Relaxed structures from a DFT study of the reaction SnH2* → SnH* + H* (decomposition of an adsorbed fragment; the group's H moves to a surface Ge atom that is bonded to its site) bridging neighbouring atoms of two dimers in one row (Ge and Ge) on otherwise clean Si(001)-2×1, with its top layer of Ge

They can include metastable forms, forms that only their symmetry keeps from distorting, and reference structures, such as a clean host or a free molecule. Many lattices were held, and may come from another functional. Learned potentials proposed many of the starting structures, and made any amorphous part.

A slab (16 Ge, 34 H, 96 Si and 1 Sn atoms), relaxed in r2SCAN+rVV10 with the first 64 atoms held:
147
Lattice="15.3748 0 0 0 15.3748 0 0 0 25" pbc="T T F"
H 1.922 0.789 6
H 5.766 0.789 6
H 9.609 0.789 6
H 13.453 0.789 6
H 1.922 3.055 6
H 5.766 3.055 6
H 9.609 3.055 6
H 13.453 3.055 6
H 1.922 4.633 6
H 5.766 4.633 6
H 9.609 4.633 6
H 13.453 4.633 6
H 1.922 6.899 6
H 5.766 6.899 6
H 9.609 6.899 6
H 13.453 6.899 6
H 1.922 8.476 6
H 5.766 8.476 6
H 9.609 8.476 6
H 13.453 8.476 6
H 1.922 10.742 6
H 5.766 10.742 6
H 9.609 10.742 6
H 13.453 10.742 6
H 1.922 12.32 6
H 5.766 12.32 6
H 9.609 12.32 6
H 13.453 12.32 6
H 1.922 14.586 6
H 5.766 14.586 6
H 9.609 14.586 6
H 13.453 14.586 6
Si 1.922 1.922 6.968
Si 5.766 1.922 6.968
Si 9.609 1.922 6.968
Si 13.453 1.922 6.968
Si 1.922 5.766 6.968
Si 5.766 5.766 6.968
Si 9.609 5.766 6.968
Si 13.453 5.766 6.968
Si 1.922 9.609 6.968
Si 5.766 9.609 6.968
Si 9.609 9.609 6.968
Si 13.453 9.609 6.968
Si 1.922 13.453 6.968
Si 5.766 13.453 6.968
Si 9.609 13.453 6.968
Si 13.453 13.453 6.968
Si 0 1.922 8.327
Si 3.844 1.922 8.327
Si 7.687 1.922 8.327
Si 11.531 1.922 8.327
Si 0 5.766 8.327
Si 3.844 5.766 8.327
Si 7.687 5.766 8.327
Si 11.531 5.766 8.327
Si 0 9.609 8.327
Si 3.844 9.609 8.327
Si 7.687 9.609 8.327
Si 11.531 9.609 8.327
Si 0 13.453 8.327
Si 3.844 13.453 8.327
Si 7.687 13.453 8.327
Si 11.531 13.453 8.327
Si 3.864 -0.001 9.687
Si 15.327 0.001 9.677
Si 3.892 3.845 9.687
Si 7.675 3.842 9.69
Si 11.559 3.848 9.702
Si 15.344 3.844 9.69
Si 3.859 7.681 9.677
Si 7.653 7.691 9.684
Si 11.569 7.677 9.669
Si 15.335 7.684 9.678
Si 3.887 11.537 9.674
Si 7.667 11.533 9.672
Si 11.587 11.542 9.668
Si 15.361 11.531 9.682
Si 7.638 15.371 9.688
Si 11.534 15.371 9.688
Si 9.623 7.659 10.942
Si 9.637 11.553 10.925
Si 1.9 0.003 10.956
Si 1.936 3.846 10.957
Si 9.611 3.866 11.007
Si 1.906 7.686 10.96
Si 1.944 11.531 10.959
Si 9.58 15.368 10.986
Si 13.429 0.011 11.104
Si 5.791 3.846 11.123
Si 13.456 3.855 11.136
Si 5.745 7.671 11.1
Si 13.447 7.665 11.109
Si 5.778 11.545 11.1
Si 13.47 11.523 11.11
Si 5.749 15.373 11.132
Si 9.69 9.621 12.194
Si 1.916 1.924 12.291
Si 9.596 1.917 12.321
Si 1.908 5.765 12.296
Si 1.941 9.61 12.293
Si 9.523 13.427 12.317
Si 1.914 13.456 12.289
Si 9.611 5.794 12.353
Si 5.751 9.604 12.45
Si 5.765 1.926 12.523
Si 13.445 1.917 12.518
Si 5.762 5.769 12.526
Si 13.401 5.768 12.547
Si 13.478 9.596 12.488
Si 5.764 13.448 12.533
Si 13.478 13.456 12.48
Si 7.826 9.6 13.533
Si 11.465 13.452 13.729
Si 0.07 1.794 13.785
Si 7.754 1.812 13.815
Si 11.454 2.05 13.812
Si 3.762 2.052 13.785
Si 3.759 5.636 13.781
Si 11.402 5.797 13.844
Si 0.052 5.897 13.78
Si 11.498 9.374 13.757
Si 0.087 9.468 13.775
Si 3.792 9.733 13.784
Si 3.758 13.325 13.781
Si 0.074 13.583 13.789
Si 7.734 5.873 13.856
Si 7.734 13.523 13.866
Ge 2.901 0.001 14.597
Ge 10.492 0.047 14.645
Ge 0.924 3.851 14.593
Ge 2.912 7.689 14.597
Ge 10.643 11.406 14.579
Ge 0.932 11.523 14.587
Ge 8.675 3.84 14.658
Ge 8.489 7.852 15.034
Ge 8.191 11.434 15.03
Ge 0.519 0.004 15.402
Ge 3.309 3.845 15.396
Ge 11.052 3.89 15.363
Ge 0.525 7.684 15.398
Ge 11.031 7.655 15.401
Ge 3.317 11.529 15.39
Ge 8.123 15.37 15.433
Sn 7.499 9.555 16.864
H 5.776 9.634 16.955
H 8.125 9.699 18.463

A slab (16 Ge, 34 H, 96 Si and 1 Sn atoms), relaxed in r2SCAN+rVV10 with the first 64 atoms held:
147
Lattice="15.3748 0 0 0 15.3748 0 0 0 25" pbc="T T F"
H 1.922 0.789 6
H 5.766 0.789 6
H 9.609 0.789 6
H 13.453 0.789 6
H 1.922 3.055 6
H 5.766 3.055 6
H 9.609 3.055 6
H 13.453 3.055 6
H 1.922 4.633 6
H 5.766 4.633 6
H 9.609 4.633 6
H 13.453 4.633 6
H 1.922 6.899 6
H 5.766 6.899 6
H 9.609 6.899 6
H 13.453 6.899 6
H 1.922 8.476 6
H 5.766 8.476 6
H 9.609 8.476 6
H 13.453 8.476 6
H 1.922 10.742 6
H 5.766 10.742 6
H 9.609 10.742 6
H 13.453 10.742 6
H 1.922 12.32 6
H 5.766 12.32 6
H 9.609 12.32 6
H 13.453 12.32 6
H 1.922 14.586 6
H 5.766 14.586 6
H 9.609 14.586 6
H 13.453 14.586 6
Si 1.922 1.922 6.968
Si 5.766 1.922 6.968
Si 9.609 1.922 6.968
Si 13.453 1.922 6.968
Si 1.922 5.766 6.968
Si 5.766 5.766 6.968
Si 9.609 5.766 6.968
Si 13.453 5.766 6.968
Si 1.922 9.609 6.968
Si 5.766 9.609 6.968
Si 9.609 9.609 6.968
Si 13.453 9.609 6.968
Si 1.922 13.453 6.968
Si 5.766 13.453 6.968
Si 9.609 13.453 6.968
Si 13.453 13.453 6.968
Si 0 1.922 8.327
Si 3.844 1.922 8.327
Si 7.687 1.922 8.327
Si 11.531 1.922 8.327
Si 0 5.766 8.327
Si 3.844 5.766 8.327
Si 7.687 5.766 8.327
Si 11.531 5.766 8.327
Si 0 9.609 8.327
Si 3.844 9.609 8.327
Si 7.687 9.609 8.327
Si 11.531 9.609 8.327
Si 0 13.453 8.327
Si 3.844 13.453 8.327
Si 7.687 13.453 8.327
Si 11.531 13.453 8.327
Si 15.316 0 9.683
Si 3.892 3.843 9.684
Si 7.671 3.846 9.687
Si 11.565 3.848 9.695
Si 15.353 3.843 9.682
Si 3.859 7.683 9.677
Si 7.646 7.687 9.678
Si 11.566 7.675 9.663
Si 15.332 7.687 9.681
Si 3.892 11.538 9.673
Si 7.677 11.534 9.68
Si 11.595 11.542 9.67
Si 15.366 11.534 9.679
Si 3.862 15.371 9.691
Si 7.639 15.373 9.693
Si 11.525 15.372 9.696
Si 9.617 7.673 10.925
Si 9.651 11.57 10.939
Si 1.894 0.002 10.956
Si 1.938 3.843 10.957
Si 9.614 3.853 10.992
Si 1.906 7.688 10.959
Si 1.948 11.533 10.956
Si 9.571 15.355 11.005
Si 13.417 -0.001 11.117
Si 5.788 3.839 11.12
Si 13.468 3.841 11.119
Si 5.744 7.682 11.104
Si 13.436 7.685 11.109
Si 13.484 11.541 11.106
Si 5.78 11.553 11.1
Si 5.748 15.362 11.137
Si 9.686 9.611 12.181
Si 1.911 1.922 12.292
Si 9.597 1.927 12.322
Si 1.913 5.765 12.29
Si 9.583 5.8 12.328
Si 1.94 9.612 12.292
Si 1.908 13.455 12.29
Si 9.553 13.431 12.359
Si 5.759 1.919 12.522
Si 13.439 1.921 12.516
Si 5.743 5.766 12.512
Si 13.449 5.765 12.509
Si 5.753 9.62 12.454
Si 13.473 9.614 12.487
Si 13.428 13.455 12.512
Si 5.781 13.442 12.552
Si 7.832 9.63 13.533
Si 11.482 9.809 13.743
Si 0.063 1.793 13.785
Si 7.744 1.768 13.817
Si 11.448 2.039 13.807
Si 3.758 2.05 13.786
Si 3.753 5.636 13.785
Si 11.453 5.636 13.799
Si 7.717 5.829 13.828
Si 0.069 5.895 13.783
Si 0.084 9.483 13.77
Si 3.79 9.744 13.786
Si 3.757 13.327 13.777
Si 11.436 13.312 13.799
Si 0.055 13.582 13.78
Si 7.755 13.473 13.892
Ge 2.892 -0.001 14.594
Ge 0.926 3.843 14.596
Ge 2.915 7.696 14.594
Ge 10.727 7.744 14.567
Ge 0.929 11.535 14.589
Ge 10.57 15.359 14.605
Ge 8.634 3.792 14.658
Ge 8.432 11.416 15.006
Ge 8.288 7.834 15.057
Ge 3.31 3.842 15.4
Ge 11.024 3.842 15.426
Ge 0.528 7.694 15.39
Ge 3.314 11.538 15.394
Ge 10.986 11.521 15.411
Ge 8.201 15.344 15.414
Ge 0.509 15.372 15.396
Sn 7.578 9.704 16.895
H 5.879 9.513 17.126
H 8.338 9.567 18.436

A slab (16 Ge, 34 H, 96 Si and 1 Sn atoms), relaxed in r2SCAN+rVV10 with the first 64 atoms held:
147
Lattice="15.3748 0 0 0 15.3748 0 0 0 25" pbc="T T F"
H 1.922 0.789 6
H 5.766 0.789 6
H 9.609 0.789 6
H 13.453 0.789 6
H 1.922 3.055 6
H 5.766 3.055 6
H 9.609 3.055 6
H 13.453 3.055 6
H 1.922 4.633 6
H 5.766 4.633 6
H 9.609 4.633 6
H 13.453 4.633 6
H 1.922 6.899 6
H 5.766 6.899 6
H 9.609 6.899 6
H 13.453 6.899 6
H 1.922 8.476 6
H 5.766 8.476 6
H 9.609 8.476 6
H 13.453 8.476 6
H 1.922 10.742 6
H 5.766 10.742 6
H 9.609 10.742 6
H 13.453 10.742 6
H 1.922 12.32 6
H 5.766 12.32 6
H 9.609 12.32 6
H 13.453 12.32 6
H 1.922 14.586 6
H 5.766 14.586 6
H 9.609 14.586 6
H 13.453 14.586 6
Si 1.922 1.922 6.968
Si 5.766 1.922 6.968
Si 9.609 1.922 6.968
Si 13.453 1.922 6.968
Si 1.922 5.766 6.968
Si 5.766 5.766 6.968
Si 9.609 5.766 6.968
Si 13.453 5.766 6.968
Si 1.922 9.609 6.968
Si 5.766 9.609 6.968
Si 9.609 9.609 6.968
Si 13.453 9.609 6.968
Si 1.922 13.453 6.968
Si 5.766 13.453 6.968
Si 9.609 13.453 6.968
Si 13.453 13.453 6.968
Si 0 1.922 8.327
Si 3.844 1.922 8.327
Si 7.687 1.922 8.327
Si 11.531 1.922 8.327
Si 0 5.766 8.327
Si 3.844 5.766 8.327
Si 7.687 5.766 8.327
Si 11.531 5.766 8.327
Si 0 9.609 8.327
Si 3.844 9.609 8.327
Si 7.687 9.609 8.327
Si 11.531 9.609 8.327
Si 0 13.453 8.327
Si 3.844 13.453 8.327
Si 7.687 13.453 8.327
Si 11.531 13.453 8.327
Si 3.86 -0.001 9.685
Si 7.641 0 9.687
Si 11.54 0.001 9.685
Si 15.323 0 9.68
Si 3.889 3.842 9.679
Si 7.67 3.842 9.677
Si 11.576 3.844 9.684
Si 15.354 3.843 9.68
Si 3.857 7.685 9.679
Si 7.653 7.69 9.685
Si 11.557 7.685 9.679
Si 15.323 7.688 9.685
Si 3.89 11.533 9.676
Si 7.676 11.532 9.68
Si 11.584 11.534 9.682
Si 15.358 11.53 9.684
Si 9.585 0.001 10.975
Si 1.939 3.843 10.955
Si 9.619 3.846 10.958
Si 1.901 7.688 10.959
Si 9.606 7.693 10.963
Si 1.945 11.531 10.957
Si 9.631 11.548 10.958
Si 1.898 15.373 10.958
Si 13.428 0 11.112
Si 5.786 3.833 11.107
Si 13.472 3.844 11.116
Si 5.748 7.684 11.103
Si 13.432 7.69 11.126
Si 5.784 11.541 11.102
Si 13.476 11.527 11.121
Si 5.746 15.371 11.123
Si 1.919 1.922 12.289
Si 9.612 1.932 12.304
Si 1.914 5.764 12.289
Si 9.635 5.767 12.282
Si 1.934 9.61 12.294
Si 9.73 9.629 12.268
Si 1.92 13.451 12.294
Si 9.598 13.457 12.307
Si 5.766 1.921 12.516
Si 13.448 1.92 12.509
Si 5.736 5.759 12.491
Si 13.438 5.76 12.514
Si 5.745 9.612 12.481
Si 13.447 9.614 12.529
Si 5.766 13.446 12.519
Si 13.446 13.455 12.503
Si 7.812 9.581 13.617
Si 7.744 5.764 13.739
Si 0.071 1.793 13.78
Si 7.759 1.769 13.799
Si 3.765 2.048 13.781
Si 11.459 2.044 13.797
Si 3.757 5.632 13.783
Si 11.434 5.668 13.778
Si 0.065 5.894 13.781
Si 0.082 9.482 13.777
Si 3.777 9.742 13.798
Si 11.468 9.726 13.835
Si 3.769 13.319 13.786
Si 11.455 13.31 13.783
Si 7.764 13.542 13.791
Si 0.067 13.577 13.78
Ge 0.93 3.844 14.592
Ge 8.692 3.773 14.645
Ge 2.908 7.688 14.593
Ge 0.94 11.531 14.596
Ge 2.904 15.371 14.591
Ge 10.592 15.359 14.585
Ge 8.553 11.54 14.815
Ge 8.441 7.68 14.959
Ge 10.958 7.681 14.961
Ge 3.314 3.839 15.397
Ge 11.075 3.858 15.405
Ge 0.526 7.689 15.391
Ge 3.326 11.534 15.409
Ge 11.054 11.541 15.445
Ge 8.209 15.343 15.391
Ge 0.522 15.373 15.39
H 11.396 7.651 16.435
Sn 7.872 9.651 16.722
H 9.52 9.573 17.362

A slab (16 Ge, 36 H, 96 Si and 1 Sn atoms), relaxed in r2SCAN+rVV10 with the first 64 atoms held:
149
Lattice="15.3748 0 0 0 15.3748 0 0 0 25" pbc="T T F"
H 1.922 0.789 6
H 5.766 0.789 6
H 9.609 0.789 6
H 13.453 0.789 6
H 1.922 3.055 6
H 5.766 3.055 6
H 9.609 3.055 6
H 13.453 3.055 6
H 1.922 4.633 6
H 5.766 4.633 6
H 9.609 4.633 6
H 13.453 4.633 6
H 1.922 6.899 6
H 5.766 6.899 6
H 9.609 6.899 6
H 13.453 6.899 6
H 1.922 8.476 6
H 5.766 8.476 6
H 9.609 8.476 6
H 13.453 8.476 6
H 1.922 10.742 6
H 5.766 10.742 6
H 9.609 10.742 6
H 13.453 10.742 6
H 1.922 12.32 6
H 5.766 12.32 6
H 9.609 12.32 6
H 13.453 12.32 6
H 1.922 14.586 6
H 5.766 14.586 6
H 9.609 14.586 6
H 13.453 14.586 6
Si 1.922 1.922 6.968
Si 5.766 1.922 6.968
Si 9.609 1.922 6.968
Si 13.453 1.922 6.968
Si 1.922 5.766 6.968
Si 5.766 5.766 6.968
Si 9.609 5.766 6.968
Si 13.453 5.766 6.968
Si 1.922 9.609 6.968
Si 5.766 9.609 6.968
Si 9.609 9.609 6.968
Si 13.453 9.609 6.968
Si 1.922 13.453 6.968
Si 5.766 13.453 6.968
Si 9.609 13.453 6.968
Si 13.453 13.453 6.968
Si 0 1.922 8.327
Si 3.844 1.922 8.327
Si 7.687 1.922 8.327
Si 11.531 1.922 8.327
Si 0 5.766 8.327
Si 3.844 5.766 8.327
Si 7.687 5.766 8.327
Si 11.531 5.766 8.327
Si 0 9.609 8.327
Si 3.844 9.609 8.327
Si 7.687 9.609 8.327
Si 11.531 9.609 8.327
Si 0 13.453 8.327
Si 3.844 13.453 8.327
Si 7.687 13.453 8.327
Si 11.531 13.453 8.327
Si 7.64 -0.001 9.692
Si 15.321 0.001 9.683
Si 3.892 3.845 9.687
Si 7.672 3.842 9.686
Si 11.561 3.848 9.698
Si 15.347 3.845 9.687
Si 3.859 7.682 9.678
Si 7.647 7.684 9.676
Si 11.566 7.674 9.665
Si 15.331 7.685 9.681
Si 3.892 11.537 9.675
Si 7.671 11.536 9.673
Si 11.591 11.543 9.667
Si 15.364 11.532 9.683
Si 3.865 15.372 9.692
Si 11.53 15.371 9.692
Si 9.613 7.655 10.925
Si 9.642 11.559 10.923
Si 1.898 0.002 10.958
Si 1.936 3.846 10.957
Si 9.609 3.853 10.995
Si 1.905 7.689 10.961
Si 1.948 11.533 10.959
Si 9.576 15.358 10.995
Si 13.421 0.004 11.115
Si 5.792 3.843 11.124
Si 13.46 3.848 11.129
Si 5.747 7.678 11.1
Si 13.439 7.676 11.113
Si 5.783 11.55 11.102
Si 13.476 11.534 11.11
Si 5.752 15.367 11.138
Si 9.7 9.608 12.152
Si 1.916 1.924 12.292
Si 9.598 1.917 12.32
Si 1.912 5.766 12.293
Si 9.605 5.782 12.331
Si 1.946 9.612 12.296
Si 9.549 13.428 12.331
Si 1.916 13.455 12.292
Si 5.766 1.923 12.525
Si 13.44 1.92 12.521
Si 5.757 5.771 12.52
Si 13.422 5.767 12.535
Si 5.767 9.612 12.453
Si 13.48 9.608 12.491
Si 5.781 13.445 12.547
Si 13.454 13.454 12.506
Si 7.858 9.619 13.516
Si 11.457 9.602 13.702
Si 0.068 1.794 13.785
Si 7.755 1.795 13.818
Si 3.762 2.052 13.786
Si 11.449 2.053 13.815
Si 3.759 5.637 13.784
Si 11.412 5.687 13.816
Si 7.737 5.849 13.838
Si 0.062 5.896 13.784
Si 0.091 9.481 13.777
Si 3.802 9.741 13.786
Si 3.764 13.326 13.783
Si 11.44 13.411 13.762
Si 0.071 13.582 13.788
Si 7.761 13.502 13.88
Ge 2.901 0 14.597
Ge 10.531 0.036 14.65
Ge 0.928 3.847 14.596
Ge 2.919 7.696 14.593
Ge 0.941 11.531 14.594
Ge 8.666 3.818 14.664
Ge 10.881 7.694 14.995
Ge 8.382 7.85 15.039
Ge 8.307 11.422 15.019
Ge 10.809 11.479 15.016
Ge 0.518 0.002 15.4
Ge 3.314 3.845 15.399
Ge 11.049 3.862 15.415
Ge 0.533 7.691 15.392
Ge 3.327 11.533 15.397
Ge 8.157 15.363 15.434
H 11.424 7.768 16.433
H 11.4 11.471 16.436
Sn 7.51 9.626 16.86
H 5.79 9.584 16.968
H 8.158 9.621 18.457

A slab (16 Ge, 34 H, 96 Si and 1 Sn atoms), relaxed in r2SCAN+rVV10 with the first 64 atoms held:
147
Lattice="15.3748 0 0 0 15.3748 0 0 0 25" pbc="T T F"
H 1.922 0.789 6
H 5.766 0.789 6
H 9.609 0.789 6
H 13.453 0.789 6
H 1.922 3.055 6
H 5.766 3.055 6
H 9.609 3.055 6
H 13.453 3.055 6
H 1.922 4.633 6
H 5.766 4.633 6
H 9.609 4.633 6
H 13.453 4.633 6
H 1.922 6.899 6
H 5.766 6.899 6
H 9.609 6.899 6
H 13.453 6.899 6
H 1.922 8.476 6
H 5.766 8.476 6
H 9.609 8.476 6
H 13.453 8.476 6
H 1.922 10.742 6
H 5.766 10.742 6
H 9.609 10.742 6
H 13.453 10.742 6
H 1.922 12.32 6
H 5.766 12.32 6
H 9.609 12.32 6
H 13.453 12.32 6
H 1.922 14.586 6
H 5.766 14.586 6
H 9.609 14.586 6
H 13.453 14.586 6
Si 1.922 1.922 6.968
Si 5.766 1.922 6.968
Si 9.609 1.922 6.968
Si 13.453 1.922 6.968
Si 1.922 5.766 6.968
Si 5.766 5.766 6.968
Si 9.609 5.766 6.968
Si 13.453 5.766 6.968
Si 1.922 9.609 6.968
Si 5.766 9.609 6.968
Si 9.609 9.609 6.968
Si 13.453 9.609 6.968
Si 1.922 13.453 6.968
Si 5.766 13.453 6.968
Si 9.609 13.453 6.968
Si 13.453 13.453 6.968
Si 0 1.922 8.327
Si 3.844 1.922 8.327
Si 7.687 1.922 8.327
Si 11.531 1.922 8.327
Si 0 5.766 8.327
Si 3.844 5.766 8.327
Si 7.687 5.766 8.327
Si 11.531 5.766 8.327
Si 0 9.609 8.327
Si 3.844 9.609 8.327
Si 7.687 9.609 8.327
Si 11.531 9.609 8.327
Si 0 13.453 8.327
Si 3.844 13.453 8.327
Si 7.687 13.453 8.327
Si 11.531 13.453 8.327
Si 15.322 0 9.681
Si 3.891 3.845 9.685
Si 7.67 3.844 9.684
Si 11.559 3.849 9.698
Si 15.348 3.844 9.685
Si 3.86 7.682 9.676
Si 7.653 7.685 9.681
Si 11.566 7.675 9.668
Si 15.333 7.685 9.681
Si 3.891 11.538 9.674
Si 7.675 11.536 9.677
Si 11.589 11.543 9.671
Si 15.365 11.533 9.682
Si 3.864 15.373 9.69
Si 7.639 15.373 9.691
Si 11.528 15.37 9.694
Si 9.62 7.664 10.94
Si 9.644 11.565 10.939
Si 1.897 0.001 10.957
Si 1.936 3.844 10.956
Si 9.606 3.859 10.995
Si 1.907 7.688 10.959
Si 1.949 11.532 10.958
Si 9.574 15.357 10.997
Si 13.423 0.004 11.112
Si 5.789 3.842 11.119
Si 13.462 3.845 11.126
Si 5.747 7.676 11.099
Si 13.441 7.674 11.112
Si 13.478 11.534 11.109
Si 5.781 11.551 11.1
Si 5.749 15.367 11.134
Si 9.696 9.617 12.18
Si 1.916 1.923 12.291
Si 9.598 1.921 12.312
Si 1.913 5.765 12.291
Si 9.6 5.79 12.342
Si 1.948 9.61 12.294
Si 1.917 13.454 12.291
Si 5.758 9.612 12.447
Si 9.545 13.43 12.35
Si 5.765 1.924 12.521
Si 13.441 1.918 12.518
Si 5.755 5.767 12.517
Si 13.431 5.763 12.529
Si 13.49 9.607 12.487
Si 5.777 13.447 12.544
Si 13.46 13.454 12.503
Si 7.838 9.62 13.519
Si 11.486 9.602 13.718
Si 0.068 1.793 13.785
Si 7.755 1.792 13.811
Si 11.445 2.042 13.802
Si 3.763 2.051 13.785
Si 3.759 5.635 13.781
Si 11.428 5.666 13.809
Si 7.727 5.845 13.842
Si 0.066 5.895 13.783
Si 0.096 9.477 13.776
Si 3.8 9.739 13.785
Si 3.763 13.326 13.782
Si 11.456 13.41 13.769
Si 0.073 13.581 13.789
Si 7.747 13.511 13.885
Ge 2.901 0 14.596
Ge 10.537 0.026 14.649
Ge 0.931 3.844 14.594
Ge 2.92 7.694 14.593
Ge 0.943 11.53 14.593
Ge 8.665 3.814 14.658
Ge 10.87 7.679 14.965
Ge 8.366 7.848 15.039
Ge 8.273 11.426 15.019
Ge 10.794 11.484 15.011
Ge 0.519 0.002 15.4
Ge 3.314 3.844 15.398
Ge 11.05 3.846 15.406
Ge 0.533 7.688 15.394
Ge 3.327 11.532 15.396
Ge 8.158 15.369 15.437
Sn 7.502 9.625 16.865
H 5.783 9.565 16.987
H 8.169 9.62 18.453

A slab (16 Ge, 36 H, 96 Si and 1 Sn atoms), relaxed in r2SCAN+rVV10 with the first 64 atoms held:
149
Lattice="15.3748 0 0 0 15.3748 0 0 0 25" pbc="T T F"
H 1.922 0.789 6
H 5.766 0.789 6
H 9.609 0.789 6
H 13.453 0.789 6
H 1.922 3.055 6
H 5.766 3.055 6
H 9.609 3.055 6
H 13.453 3.055 6
H 1.922 4.633 6
H 5.766 4.633 6
H 9.609 4.633 6
H 13.453 4.633 6
H 1.922 6.899 6
H 5.766 6.899 6
H 9.609 6.899 6
H 13.453 6.899 6
H 1.922 8.476 6
H 5.766 8.476 6
H 9.609 8.476 6
H 13.453 8.476 6
H 1.922 10.742 6
H 5.766 10.742 6
H 9.609 10.742 6
H 13.453 10.742 6
H 1.922 12.32 6
H 5.766 12.32 6
H 9.609 12.32 6
H 13.453 12.32 6
H 1.922 14.586 6
H 5.766 14.586 6
H 9.609 14.586 6
H 13.453 14.586 6
Si 1.922 1.922 6.968
Si 5.766 1.922 6.968
Si 9.609 1.922 6.968
Si 13.453 1.922 6.968
Si 1.922 5.766 6.968
Si 5.766 5.766 6.968
Si 9.609 5.766 6.968
Si 13.453 5.766 6.968
Si 1.922 9.609 6.968
Si 5.766 9.609 6.968
Si 9.609 9.609 6.968
Si 13.453 9.609 6.968
Si 1.922 13.453 6.968
Si 5.766 13.453 6.968
Si 9.609 13.453 6.968
Si 13.453 13.453 6.968
Si 0 1.922 8.327
Si 3.844 1.922 8.327
Si 7.687 1.922 8.327
Si 11.531 1.922 8.327
Si 0 5.766 8.327
Si 3.844 5.766 8.327
Si 7.687 5.766 8.327
Si 11.531 5.766 8.327
Si 0 9.609 8.327
Si 3.844 9.609 8.327
Si 7.687 9.609 8.327
Si 11.531 9.609 8.327
Si 0 13.453 8.327
Si 3.844 13.453 8.327
Si 7.687 13.453 8.327
Si 11.531 13.453 8.327
Si 7.639 -0.001 9.692
Si 15.321 0.001 9.683
Si 3.891 3.845 9.686
Si 7.671 3.843 9.686
Si 11.561 3.848 9.698
Si 15.347 3.845 9.687
Si 3.858 7.682 9.679
Si 7.647 7.684 9.677
Si 11.565 7.674 9.665
Si 15.33 7.685 9.682
Si 3.892 11.537 9.675
Si 7.671 11.536 9.673
Si 11.591 11.543 9.668
Si 15.363 11.532 9.683
Si 3.864 15.373 9.691
Si 11.53 15.372 9.692
Si 9.614 7.656 10.926
Si 9.64 11.558 10.924
Si 1.898 0.002 10.959
Si 1.935 3.846 10.957
Si 9.608 3.856 10.996
Si 1.904 7.689 10.961
Si 1.948 11.532 10.959
Si 9.576 15.36 10.995
Si 13.422 0.005 11.115
Si 5.791 3.845 11.123
Si 13.459 3.85 11.13
Si 5.747 7.68 11.101
Si 13.438 7.675 11.113
Si 5.783 11.55 11.102
Si 13.475 11.533 11.111
Si 5.75 15.368 11.138
Si 9.694 9.608 12.156
Si 1.916 1.925 12.293
Si 9.598 1.92 12.319
Si 1.911 5.766 12.293
Si 9.6 5.784 12.334
Si 1.945 9.611 12.297
Si 9.548 13.428 12.329
Si 1.918 13.454 12.292
Si 5.763 1.926 12.523
Si 13.439 1.922 12.521
Si 5.756 5.773 12.521
Si 13.419 5.767 12.537
Si 5.769 9.613 12.455
Si 13.477 9.606 12.492
Si 5.779 13.445 12.547
Si 13.453 13.455 12.505
Si 7.856 9.616 13.526
Si 11.452 9.601 13.704
Si 0.067 1.795 13.785
Si 7.753 1.8 13.813
Si 3.762 2.054 13.787
Si 11.448 2.058 13.815
Si 3.758 5.639 13.784
Si 11.407 5.69 13.819
Si 0.06 5.895 13.785
Si 7.732 5.852 13.844
Si 0.088 9.479 13.778
Si 3.802 9.74 13.787
Si 3.764 13.323 13.786
Si 11.437 13.413 13.759
Si 0.071 13.579 13.786
Si 7.759 13.505 13.878
Ge 2.902 0 14.597
Ge 10.528 0.041 14.643
Ge 0.929 3.847 14.597
Ge 2.916 7.696 14.594
Ge 0.942 11.529 14.594
Ge 8.663 3.821 14.665
Ge 10.871 7.695 15
Ge 8.305 11.425 15.022
Ge 10.81 11.482 15.015
Ge 8.372 7.851 15.058
Ge 0.52 0.001 15.396
Ge 3.315 3.847 15.402
Ge 11.047 3.865 15.421
Ge 0.531 7.69 15.394
Ge 3.326 11.531 15.402
Ge 8.156 15.368 15.426
H 11.424 7.766 16.435
H 11.41 11.471 16.431
Sn 7.523 9.641 16.883
H 5.808 9.584 17.057
H 8.226 9.636 18.456
